| Formula | Symmetry | Case | Method | Remark | Result |
|---|---|---|---|---|---|
| alpha-Zn3(BO3)(PO4) | - | CB electrons | HSE06 + SOC | - | Seebeck coefficient at 900 K (doping 1e+18 per cm³) -533 μV/K; Seebeck coefficient at 900 K (doping 1e+19 per cm³) -337 μV/K; Seebeck coefficient at 900 K (doping 1e+20 per cm³) -155 μV/K |
| orthorhombic Cu2O | Cmcm | hole carriers | r²SCAN + SOC | The undoped crystal's own electrons and holes change the coefficient by 10 μV/K or more up to 10¹⁸ per cm³ at 600 K and up to 10¹⁹ at 900 K, and the second set's often at heavier doping and lower temperature too. Those values, of which some even have their sign reversed, hang on the gap, and on giving electrons and holes the same relaxation time. r2SCAN usually makes a gap too narrow. HSE06 gives these bands a gap of 1.89 eV | Seebeck coefficient at 900 K (doping 1e+18 per cm³) -28 μV/K; Seebeck coefficient at 900 K (doping 1e+19 per cm³) 305 μV/K; Seebeck coefficient at 900 K (doping 1e+20 per cm³) 421 μV/K; Seebeck coefficient at 900 K (doping 1e+21 per cm³) 234 μV/K |
| orthorhombic Cs2Ni3Se4 | Fmmm | CB electrons | r²SCAN + SOC | The undoped crystal's own electrons and holes change the coefficient by 10 μV/K or more up to 10¹⁸ per cm³ at 600 K and up to 10¹⁹ at 900 K, and the second set's often at heavier doping and lower temperature too. Those values hang on the gap, and on giving electrons and holes the same relaxation time. r2SCAN usually makes a gap too narrow. HSE06 gives these bands a gap of 1.93 eV | Seebeck coefficient at 900 K (doping 1e+18 per cm³) -248 μV/K; Seebeck coefficient at 900 K (doping 1e+19 per cm³) -458 μV/K; Seebeck coefficient at 900 K (doping 1e+20 per cm³) -375 μV/K; Seebeck coefficient at 900 K (doping 1e+21 per cm³) -177 μV/K |
| monoclinic AgMgGaTe3 | Cm | CB electrons | HSE06 + SOC | - | Seebeck coefficient at 900 K (doping 1e+18 per cm³) -559 μV/K; Seebeck coefficient at 900 K (doping 1e+19 per cm³) -378 μV/K; Seebeck coefficient at 900 K (doping 1e+20 per cm³) -201 μV/K; Seebeck coefficient at 900 K (doping 1e+21 per cm³) -58 μV/K |
| Ca2BiIrO8 | Cmmm | electrons | HSE06 + SOC | The electrons are so heavy that they may hop rather than move in bands, which the calculation assumes | Seebeck coefficient at 900 K (doping 1e+18 per cm³) 123 μV/K; Seebeck coefficient at 900 K (doping 1e+19 per cm³) -577 μV/K; Seebeck coefficient at 900 K (doping 1e+20 per cm³) -409 μV/K; Seebeck coefficient at 900 K (doping 1e+21 per cm³) -205 μV/K |
| rhombohedral Ag3MoO3F3 | R3 | CB electrons | HSE06 + SOC | - | Seebeck coefficient at 900 K (doping 1e+18 per cm³) -711 μV/K; Seebeck coefficient at 900 K (doping 1e+19 per cm³) -513 μV/K; Seebeck coefficient at 900 K (doping 1e+20 per cm³) -315 μV/K; Seebeck coefficient at 900 K (doping 1e+21 per cm³) -120 μV/K |
| orthorhombic MgCd2S3 | Imm2 | hole carriers | r²SCAN + SOC | - | Seebeck coefficient at 900 K (doping 1e+18 per cm³) 768 μV/K; Seebeck coefficient at 900 K (doping 1e+19 per cm³) 570 μV/K; Seebeck coefficient at 900 K (doping 1e+20 per cm³) 373 μV/K; Seebeck coefficient at 900 K (doping 1e+21 per cm³) 188 μV/K |
| YAgCr2O8 | I-4 | electrons | HSE06 + SOC | - | Seebeck coefficient at 900 K (doping 1e+18 per cm³) -715 μV/K; Seebeck coefficient at 900 K (doping 1e+19 per cm³) -517 μV/K; Seebeck coefficient at 900 K (doping 1e+20 per cm³) -319 μV/K; Seebeck coefficient at 900 K (doping 1e+21 per cm³) -134 μV/K |
| Ag4HgGe2S7 | Cc | holes | r²SCAN + SOC | The undoped crystal's own electrons and holes change the coefficient by 10 μV/K or more up to 10¹⁹ per cm³ at 900 K, and the second set's often at heavier doping and lower temperature too. Those values, of which some even have their sign reversed, hang on the gap, and on giving electrons and holes the same relaxation time. r2SCAN usually makes a gap too narrow. HSE06 gives these bands a gap of 1.62 eV | Seebeck coefficient at 900 K (doping 1e+18 per cm³) -6 μV/K; Seebeck coefficient at 900 K (doping 1e+19 per cm³) 494 μV/K; Seebeck coefficient at 900 K (doping 1e+20 per cm³) 312 μV/K; Seebeck coefficient at 900 K (doping 1e+21 per cm³) 122 μV/K |
| monoclinic Rb2C6O4Br2·2H2O | P2_1/c | CB electrons | r²SCAN + SOC | The undoped crystal's own electrons and holes change the coefficient by 10 μV/K or more up to 10¹⁸ per cm³ at 900 K, and the second set's often at heavier doping and lower temperature too. Those values hang on the gap, and on giving electrons and holes the same relaxation time. r2SCAN usually makes a gap too narrow. HSE06 gives these bands a gap of 2.29 eV; The electrons are so heavy that they may hop rather than move in bands, which the calculation assumes | Seebeck coefficient at 900 K (doping 1e+18 per cm³) -722 μV/K; Seebeck coefficient at 900 K (doping 1e+19 per cm³) -574 μV/K; Seebeck coefficient at 900 K (doping 1e+20 per cm³) -375 μV/K; Seebeck coefficient at 900 K (doping 1e+21 per cm³) -166 μV/K |
| CaMg3O4 | Pmmm | holes | HSE06 + SOC | - | Seebeck coefficient at 900 K (doping 1e+18 per cm³) 805 μV/K; Seebeck coefficient at 900 K (doping 1e+19 per cm³) 607 μV/K; Seebeck coefficient at 900 K (doping 1e+20 per cm³) 410 μV/K; Seebeck coefficient at 900 K (doping 1e+21 per cm³) 225 μV/K |
| ReTeS | F-43m | holes | r²SCAN + SOC | The undoped crystal's own electrons and holes change the coefficient by 10 μV/K or more up to 10¹⁹ per cm³ at 300 K, up to 10¹⁹ at 600 K and up to 10²⁰ at 900 K, and the second set's often at heavier doping and lower temperature too. Those values hang on the gap, and on giving electrons and holes the same relaxation time. r2SCAN usually makes a gap too narrow. HSE06 gives these bands a gap of 0.43 eV | Seebeck coefficient at 900 K (doping 1e+18 per cm³) 123 μV/K; Seebeck coefficient at 900 K (doping 1e+19 per cm³) 128 μV/K; Seebeck coefficient at 900 K (doping 1e+20 per cm³) 145 μV/K; Seebeck coefficient at 900 K (doping 1e+21 per cm³) 66 μV/K |
| monoclinic ZrCl4 | P2/c | CB electrons | HSE06 + SOC | - | Seebeck coefficient at 900 K (doping 1e+18 per cm³) -825 μV/K; Seebeck coefficient at 900 K (doping 1e+19 per cm³) -626 μV/K; Seebeck coefficient at 900 K (doping 1e+20 per cm³) -428 μV/K; Seebeck coefficient at 900 K (doping 1e+21 per cm³) -230 μV/K |
| trigonal ordered W0.75Mo0.25Te1.5Se0.5 | P3m1 | hole carriers | HSE06 + SOC | - | Seebeck coefficient at 900 K (doping 1e+18 per cm³) -59 μV/K; Seebeck coefficient at 900 K (doping 1e+19 per cm³) 55 μV/K; Seebeck coefficient at 900 K (doping 1e+20 per cm³) 162 μV/K; Seebeck coefficient at 900 K (doping 1e+21 per cm³) 80 μV/K |
| tetragonal Ba4Zr3O10 | I4/mmm | CB electrons | r²SCAN + SOC | - | Seebeck coefficient at 900 K (doping 1e+18 per cm³) -618 μV/K; Seebeck coefficient at 900 K (doping 1e+19 per cm³) -420 μV/K; Seebeck coefficient at 900 K (doping 1e+20 per cm³) -230 μV/K; Seebeck coefficient at 900 K (doping 1e+21 per cm³) -109 μV/K |
| orthorhombic Sr2LaTaN4 | Pmn2_1 | CB electrons | r²SCAN + SOC | - | Seebeck coefficient at 900 K (doping 1e+18 per cm³) -671 μV/K; Seebeck coefficient at 900 K (doping 1e+19 per cm³) -473 μV/K; Seebeck coefficient at 900 K (doping 1e+20 per cm³) -278 μV/K; Seebeck coefficient at 900 K (doping 1e+21 per cm³) -106 μV/K |